bare Cu(111) versus methylated amorphous SiO2 (a model of SiOCH), with 2.8 Si-CH3 and 1.4 OH per nm², initial uptake of (2,4-dimethylpentadienyl)(ethylcyclopentadienyl)ruthenium after the inhibitor bis(dimethylamino)dimethylsilane (100 Pa; a layer with a one-molecule gap in each cell wherever it stays, which leaves SiOCH with none), precursor at 10 Pa
functional: transition-state theory on r2SCAN+rVV10 (no better than guessing on published processes)
remark: this method missed its lab check on sticking probabilities; first steps on ideal surfaces, not a film's selectivity; one patch of a glass that a learned potential made; the slab may have a lower form; this approach missed its lab check on selectivity; uptake on Cu(111) may be too high; uptake on SiOCH may be too low
log10 of the uptake rate on Cu(111) over that on SiOCH (250 °C): 7.9
log10 of the uptake rate on Cu(111) over that on SiOCH (350 °C): 6.2